Simulation summary

crystal  space group  system  method  remark  orientation-averaged phonon thermal conductivity at 300 K from r²SCAN Boltzmann transport calculations [W m⁻¹ K⁻¹]  minimum principal component of κph(300 K) from the BTE at the r²SCAN level [W m⁻¹ K⁻¹]  κL anisotropy (max/min) at 300 K from the r²SCAN phonon BTE
Hf6NiAl2 intermetallic  P-62m  temperature: 300  Boltzmann equation in r²SCAN  without scattering by electrons; metallic, and in good metals electrons carry most of the heat; the lattice part leaves out scattering by electrons, so may be too high  3.23  3.23  1.01